| Formula | Symmetry | Case | Functional | Remark | Residual resistivity ρ_0 [μΩ cm] | ρ_res/c (c = defect concentration) [μΩ cm per % of sites] |
|---|---|---|---|---|---|---|
| intermetallic RuAl | Pm-3m | random distribution of interstitial boron, 2.8 per 100 lattice sites, atoms at rest, averaged over directions | r2SCAN + Kubo-Greenwood on PBEsol geometries | not checked against measurements | 8.5 | 3.0 |